DFT results

Compound; Space group; Case; Theory; Remark; Result
Mg2SeTe; P3m1; at 1.5 GPa; r2SCAN meta-GGA; -; "lowest optical phonon at the zone centre (negative if imaginary) 48.34 cm⁻¹; mean lattice thermal conductivity at 300 K 11.13 W/(m K); lattice thermal conductivity across the c axis at 300 K 11.94 W/(m K); lattice thermal conductivity along the c axis at 300 K 9.513 W/(m K); mean lattice thermal conductivity at 300 K with a single isotope of each element 11.74 W/(m K)"
S2 Te1 Zn3; I-4m2, no. 119; -; DFT (PBEsol); -; lowest optical phonon at the zone centre (negative if imaginary) 57.27 cm⁻¹
Te (tellurium); P3121, no. 152; +1.5% shear strain between [0001] and [1-100]; PET-OMat-S (machine-learned potential); -; lowest optical phonon at the zone centre (negative if imaginary) 74.20 cm⁻¹
D019 Fe3Sn; P63/mmc, no. 194; +5.4% shear strain between [11-20] and [0001]; r2SCAN meta-GGA; -; lowest optical phonon at the zone centre (negative if imaginary) 96.32 cm⁻¹
ordered SrSe0.5Te0.5; R3m, no. 160; -; r2SCAN meta-GGA; -; "lowest optical phonon at the zone centre (negative if imaginary) 85.91 cm⁻¹; mean lattice thermal conductivity at 300 K 4.125 W/(m K); lattice thermal conductivity across the c axis at 300 K 4.127 W/(m K); lattice thermal conductivity along the c axis at 300 K 4.120 W/(m K); mean lattice thermal conductivity at 300 K with a single isotope of each element 4.232 W/(m K)"
Ba3Sc2Cu2O5S2; I4/mmm; -0.75% uniaxial strain along [001]; r²SCAN+D3(BJ)-ATM; -; "lowest optical phonon at the zone centre (negative if imaginary) 45.78 cm⁻¹; mean electronic relative permittivity 5.376; long-wavelength refractive index (mean over directions) 2.319; birefringence (extraordinary less ordinary index) -0.113"
Ge4 Ni2 Pd1; R-3m, no. 166; -; DFT (PBEsol); -; lowest optical phonon at the zone centre (negative if imaginary) 81.34 cm⁻¹
Ga2 Nb1 Rh3; P4/mmm, no. 123; on the lattice of VRh3Ga2; r2SCAN meta-GGA; -; lowest optical phonon at the zone centre (negative if imaginary) 109.9 cm⁻¹
C1 Ge3; P-4m2, no. 115; -; r2SCAN meta-GGA; "metallic, and in good metals electrons carry most of the heat; the lattice part leaves out scattering by electrons, so may be too high"; "lowest optical phonon at the zone centre (negative if imaginary) 111.0 cm⁻¹; mean lattice thermal conductivity at 300 K 41.45 W/(m K); lattice thermal conductivity across the c axis at 300 K 42.53 W/(m K); lattice thermal conductivity along the c axis at 300 K 39.28 W/(m K); mean lattice thermal conductivity at 300 K with a single isotope of each element 49.93 W/(m K)"
Ni1 Pd2; I4/mmm, no. 139; +3% uniaxial strain along [001], other dimensions held; EAM (force field); -; lowest optical phonon at the zone centre (negative if imaginary) 103.2 cm⁻¹
ordered TiSe1.25Te0.75; P3m1, no. 156; -; r²SCAN+rVV10; -; lowest optical phonon at the zone centre (negative if imaginary) 11.80 cm⁻¹
Al1 Pt4 Ta1; F-43m, no. 216; -; HSE06 hybrid DFT; -; lowest optical phonon at the zone centre (negative if imaginary) -110.8 cm⁻¹
α-potassium bifluoride; -; -; DFT (PBEsol); -; lowest optical phonon at the zone centre (negative if imaginary) 103.0 cm⁻¹
O6 Pb1 Ru1 Te1; P312, no. 149; at 5 GPa; HSE06 hybrid DFT; -; lowest optical phonon at the zone centre (negative if imaginary) 84.97 cm⁻¹
H1 O4 Rb3 Se1; P-43m, no. 215; on the lattice of Cs3SeO4H; SG4; -; "lowest optical phonon at the zone centre (negative if imaginary) 38.97 cm⁻¹; mean electronic relative permittivity 2.392; long-wavelength refractive index (mean over directions) 1.547; birefringence (extraordinary less ordinary index) 0.000"
Ag2 Hg1 Se3 Si1 Te1; Cm, no. 8; -; r2SCAN meta-GGA; -; lowest optical phonon at the zone centre (negative if imaginary) 11.71 cm⁻¹
Hf1 Pt1 Se6 Sn1; R3, no. 146; +2.4% biaxial strain in the (0001) plane; PET-OMat-S+D3(BJ) (machine-learned potential); -; lowest optical phonon at the zone centre (negative if imaginary) 39.96 cm⁻¹
ordered Mg0.75Cd0.25S0.25Se0.25Te0.5; Cm, no. 8; at 2 GPa; DFT (PBEsol); -; "lowest optical phonon at the zone centre (negative if imaginary) 46.93 cm⁻¹; mean electronic relative permittivity 5.730; long-wavelength refractive index (mean over directions) 2.394"
Ag2CdSnSe2Te2; Fmm2; -; DFT (PBEsol); -; lowest optical phonon at the zone centre (negative if imaginary) 24.88 cm⁻¹
Ag1 In2 Sc3 Se8; R3m, no. 160; -; HSE06 hybrid DFT; -; lowest optical phonon at the zone centre (negative if imaginary) 46.14 cm⁻¹
Mg1 Po1 Te1 Zn1; Cc, no. 9; -; r2SCAN meta-GGA; -; "lowest optical phonon at the zone centre (negative if imaginary) 45.21 cm⁻¹; mean electronic relative permittivity 7.060; long-wavelength refractive index (mean over directions) 2.657"
Nb2CSb MAX phase; -; -; optB88-vdW; -; lowest optical phonon at the zone centre (negative if imaginary) 90.58 cm⁻¹
ordered Rb0.5K0.5O; C2/c, no. 15; -; PET-MAD-S 1.6+D3(BJ) (machine-learned potential); -; lowest optical phonon at the zone centre (negative if imaginary) 67.81 cm⁻¹
V3Ag4; P6/mmm; -; DFT (PBEsol); -; "lowest optical phonon at the zone centre (negative if imaginary) 90.89 cm⁻¹; resistivity from phonons at 300 K (in the basal plane) 37.06 μΩ cm; resistivity from phonons at 300 K (along c) 58.99 μΩ cm; electron-phonon coupling constant λ 0.797; electrons' mean free path at 300 K 4.025 nm"
Br1 Cl3 K1 Na2 Tl1; Pm, no. 6; -1.5% biaxial strain in the (001) plane; r2SCAN meta-GGA; -; lowest optical phonon at the zone centre (negative if imaginary) 46.37 cm⁻¹
Ni1 V4; C2/m, no. 12; -3% biaxial strain in the (001) plane; r2SCAN meta-GGA; -; lowest optical phonon at the zone centre (negative if imaginary) 143.4 cm⁻¹
Ag1 Co2 Y1; P4/mmm, no. 123; -; r2SCAN meta-GGA; doubtful: it relaxed to a cell whose proportions differ from the given one's by over 8%; lowest optical phonon at the zone centre (negative if imaginary) 87.65 cm⁻¹
Al2 In4 P1 Sb5; P3m1, no. 156; +1.5% biaxial strain in the (0001) plane; DFT (PBEsol); -; lowest optical phonon at the zone centre (negative if imaginary) 23.83 cm⁻¹
Y2AuCu; P4/mmm; -; DFT (PBEsol); -; lowest optical phonon at the zone centre (negative if imaginary) 14.61 cm⁻¹
ScCdAu4; F-43m; -; MACE-MPA-0 (machine-learned potential); -; lowest optical phonon at the zone centre (negative if imaginary) -47.38 cm⁻¹
As1 Ga2 In1 P2; I-4m2, no. 119; at 2 GPa; GFN1-xTB (tight binding); -; lowest optical phonon at the zone centre (negative if imaginary) 58.60 cm⁻¹
Ag2 Cd1 S1 Se1 Sn1 Te2; Cm, no. 8; -; DFT (PBEsol); -; lowest optical phonon at the zone centre (negative if imaginary) 24.67 cm⁻¹